BaMgAgGe<sub>2</sub> (100) surface [I-4m2], 6.8 Å film / DFT (PBEsol) / electron work function 3.59 eV
K<sub>2</sub>PbW<sub>2</sub>O<sub>8</sub> [R-3m] / PET-MAD-S 1.6 (machine-learned potential) / G<sub>VRH</sub> 12.72 GPa / VRH Young's modulus 34.70 GPa / stiffness matrix element C11 58.57 GPa / stiffness matrix element C12 25.37 GPa / stiffness matrix element C13 32.52 GPa / stiffness matrix element C33 102.2 GPa
CdZnO2 [I-42d], neutral Zn vacancy, 32-atom cell, from the pure elements / hybrid DFT (HSE06) (remark: doubtful: it includes the strain energy of another functional's geometry) / E<sub>f</sub> 6.98 eV
NaSrBO<sub>3</sub> [P2<sub>1</sub>/c], Mg<sub>Na</sub>, 1 in 8 / DFT (r2SCAN) / a-axis length 5.294 Å / lattice parameter b 9.200 Å / c 6.060 Å / mean dopant–neighbour distance over the 6 closest atoms 2.136 Å / relative change in volume per atom -0.013 %
SrGeSe3 [C2/m], (001) surface, 9.4 Å film / MS-B86bl (remark: doubtful: it includes the strain energy of another functional's geometry) / E<sub>surf</sub> 0.07 J m⁻²
ReGaSi [P4/nmm] / mBEEF / computed maximum bandgap in the neighbourhood of the Fermi energy 0.259 eV / computed energy gap between occupied and unoccupied states 0.259 eV
Pd6Ag5Bi [Cmmm] / DFT (PBEsol) / computed VBM–CBM gap 0.00 eV
chalcopyrite AgInS2 [I-42d], Sc substituting for Ag, 1 in 8 / DFT (r2SCAN) (remark: doubtful: the moment doesn't fit the electron count, so bands are partly filled on this k-mesh) / computed maximum bandgap in the neighbourhood of the Fermi energy 0.822 eV / computed energy gap between occupied and unoccupied states 0.000 eV [experiment: undoped AgInS2 (chalcopyrite, I-42d): band gap = 1.9 eV (298 K, low-temperature form)]
delafossite ScCuO<sub>2</sub> [R-3m], Sr<sub>Sc</sub>, 1 in 7 / DFT (PBEsol) / net spin magnetisation per cell 1 Bohr magnetons / largest local magnetic moment (spin contribution) 0.117 Bohr magnetons
K<sub>2</sub>HgSnSe<sub>4</sub> (100) surface [I-42m], 12.0 Å film / DFT (PBEsol) / conduction band minimum below the vacuum level 3.89 eV
SnGeSe3 [P21/c], neutral Ge-on-Sn antisite, 40-atom cell / r2SCAN+rVV10 / average outward displacement of the defect's nearest neighbors -0.036 Å / maximum host-atom displacement 0.118 Å
LaNb<sub>2</sub>O<sub>6</sub> (110) surface [C2/m], 11.0 Å film / DFT (PBEsol) / near-Fermi-level density of states (DOS, window half-width ≈ 0.2 eV) 0.226 states/eV per atom
Mg2Rh2Si [P4/mbm], (100) surface, 12.1 Å film / OFR2 / electron work function 3.74 eV
Ca<sub>2</sub>AlTaO<sub>6</sub> (010) surface [P2<sub>1</sub>/c], 5.4 Å film / DFT (PBEsol) / ionisation energy 5.06 eV
MoFe<sub>2</sub>Pt<sub>3</sub> [P4/mmm] / PET-OMat-S (machine-learned potential) / stiffness matrix element C44 118.4 GPa / Poisson's ratio (Voigt–Reuss–Hill average) 0.291 / aggregate compressional wave velocity V<sub>P</sub> 4.751 km s⁻¹ / polycrystalline shear wave velocity 2.580 km s⁻¹ / θ<sub>D</sub> from the mean sound velocity 351.7 K
Au2Sn3 [R-3c] / DFT (LDA) / computed VBM–CBM gap 0.00 eV
LiSrBi [P4/nmm], Zn substituting for Li, 1 in 8 / SevenNet-0 (machine-learned potential) / substitution energy 0.95 eV
Cr4N [Fdd2] / DFT (r2SCAN) / near-Fermi-level density of states (DOS, window half-width ≈ 0.2 eV) 0.965 states/eV per atom
MgCdHg<sub>3</sub>S<sub>5</sub> (11-20) surface [R3m], 8.3 Å film / hybrid DFT (HSE06) / conduction band minimum below the vacuum level 4.26 eV
YScZnIn [F-43m], neutral Y-on-Zn antisite, 32-atom cell, from the pure elements / r2SCAN+SOC / E<sub>f</sub> 1.29 eV
CoPtCu (110) surface [I4mm], 11.3 Å film / hybrid DFT (HSE06) / computed VBM–CBM gap 0.00 eV
Ca<sub>3</sub>GaN [Pm-3m] / DFT (r2SCAN) / near-Fermi-level density of states (DOS, window half-width ≈ 0.4 eV) 0.636 states/eV per atom
B8 AlAs, Cu<sub>Al</sub>, 5.56% Cu / DFT (r2SCAN) / near-Fermi-level density of states (DOS, window half-width ≈ 0.4 eV) 0.245 states/eV per atom
HfTaNbWSi2 [Cm] / r2SCAN+D3(BJ)-ATM / mean atomic volume 16.1 A^3/atom